1. WGe (space group P6̄m2): AM05 volume 15.6 Å³/atom
2. Pb2ZrTiO6 (space group Pmm2), -1% biaxial strain in the (001) plane: DFT (PBEsol) volume 13.5 Å³/atom